Calculated properties

When the etch step (*Si)2(*SiF)SiF + CF3(g) → (*Si)(*SiF)SiF(CF3) + *Si• (CF3• breaking the Si-Si back bond) on silicon (100) surface in the 2×1 reconstruction with one fluorine atom at each end of every dimer (cell area 1.18 nm²) is calculated with r2SCAN+rVV10, the bond length d_Si–C in the product for the bond formed in the reaction is 1.96 angstrom.
We ran r2SCAN-D4//ωB97X-D3(BJ) on the gas-phase dissociative electron attachment e⁻ + MnCp(CO)(N2) → Mn(CO)(N2)⁻ + Cp (remark: not checked against measurements; a ground state's spin is unsure) and found that its thermochemical onset at 0 K is 2.77 eV.
We ran LDA on Hf0.5Zr0.5O2 (polar orthorhombic, No. 29) doped with Ba and Ta on 3.12% and 6.25% of the cation sites respectively (stress-free, one SQS (Zr15Hf14Ta2BaO64), homogeneous switching, polar layers become spacers and spacers become polar) (remark: the same calculation in r2SCAN+rVV10 missed its lab check; real films switch at far lower fields) and found that its intrinsic coercive field for forward switching, from the steepest slope of the energy path is 12.9 MV/cm and its Ec (intrinsic, max. path slope, backward) is 13.4 MV/cm.
We ran RPBE on rescaled r2SCAN geometries on a freestanding 0.18 nm thick membrane with (100) surface orientation, made of trimolybdenum silicide [Pm-3n] (thickness 1 atomic layer, Mo/Si-terminated on both sides, T = 300 K, transport along the less conducting of the in-plane <100> axes) (remark: not checked against measurements; partly reconstructed from the ideal cut; functionals differ widely on its moments; very sensitive to the Fermi level) and found that its ballistic conductance divided by width (Gb/W) is 0.221 G₀/nm, its ballistic conductance normalised to cross-sectional area is 0.0928 ×10¹⁵ S/m², its ratio of ballistic conductance per cross-sectional area to that of the bulk is 0.115, its σ/σ_bulk (same constant τ) is 0.0368 and its fraction of the ballistic conductance carried by the more conductive spin channel is 51 %.
We ran PBEsol on HSE06 geometries on substitutional scandium on the aluminum site neighboring substitutional boron on the aluminum site in aluminum nitride (charge -1, spin 1/2, about C1 symmetry, nucleus: Sc with 5 N at 2.08 to 2.86 Å, part of the defect and with the most spin) (remark: not checked against measurements) and found that its e²qQ/h of ⁴⁵Sc is -20.4 MHz.
When gaseous Mg(OH)(Me-amd) (name: (N,N'-dimethylacetamidinato)(hydroxo)magnesium) is calculated with binary-encounter-Bethe (BEB) theory on Hartree-Fock orbitals with an ωB97M-V threshold (remark: not checked against measurements), the total electron ionization cross section at 8 eV is 0.0333 Å², the total electron ionization cross section at 10 eV is 0.429 Å², the total electron ionization cross section at 12 eV is 0.922 Å², the total electron ionization cross section at 15 eV is 2.44 Å², the total electron ionization cross section at 20 eV is 6.06 Å² and the total electron ionization cross section at 30 eV is 11.7 Å².
When TiO2 [P42/mnm] (rutile-type structure, in tension along [100], other stresses relaxed) is calculated with r2SCAN (remark: past the first instability in r2SCAN), the minimum acoustic wave modulus ρv_min² (2.5% strain in tension) is 51.9 GPa, the minimum acoustic wave modulus ρv_min² (5% strain in tension) is 57.5 GPa, the minimum acoustic wave modulus ρv_min² (10% strain in tension) is 61.8 GPa, the minimum acoustic wave modulus ρv_min² (15% strain in tension) is 57.7 GPa and the minimum acoustic wave modulus ρv_min² (25% strain in tension) is 23.3 GPa.
We ran HSE06 on r2SCAN geometries on a Zn atom (bonded to 4 O; 3.57 Å from the defect) at an O vacancy (charge 0; the missing O was bonded to 3 Ga; nearest metals Ga at 1.4 Å, Ga at 1.6 Å, Ga at 2.0 Å, Zn at 3.4 Å and Ga at 3.5 Å) in amorphous Ga-Zn oxide (Ga:Zn = 2:1) (remark: such values missed their lab check; a learned potential made the glass) and found that its C_Q(⁶⁷Zn) is -26.9 MHz.